trigonal SrZn2As2 [P-3m1]; PBEsol; formation energy: -0.65 eV/atom
Ba2SrZr3O9 [P4/mmm]; SevenNet-l3i5+D3(BJ) (machine-learned potential); formation energy: -3.30 eV/atom
Sr2HfZrS2O4 [I4/m]; r2SCAN (remark: doubtful: it includes the strain energy of another functional's geometry); formation energy: -3.02 eV/atom
tetragonal NaFeO2 [P4_12_12], started as P41212; PBEsol (remark: not the ground state); formation energy: -1.38 eV/atom; vs observed: Na2Fe2O4 (phase not stated): formation enthalpy -1330.5 kJ/mol, or -1.7237 eV/atom (298 K)
rhombohedral SnPbSeTe [R3m]; r2SCAN+rVV10+SOC (remark: doubtful: it includes the strain energy of another functional's geometry); formation energy: -0.39 eV/atom
orthorhombic Y3TaO7 [Cmme]; PBEsol; formation energy: -3.29 eV/atom
tetragonal Ba2HfPbO6 [I4/m]; SevenNet-l3i5 (machine-learned potential); formation energy: -2.55 eV/atom
Ca3NdMn2O8 [P4mm]; PBE+U; formation energy: -2.89 eV/atom
trigonal NbSn2S3Se3 [P3m1]; LDA (remark: doubtful: it includes the strain energy of another functional's geometry); formation energy: -0.58 eV/atom
orthorhombic LiAlNbP3 [Ama2]; PBEsol; formation energy: -0.34 eV/atom
cubic PtCuIr [F-43m]; PBE; formation energy: 0.57 eV/atom
tetragonal LaCo9Si4 [I4/mcm]; PBE; formation energy: -0.48 eV/atom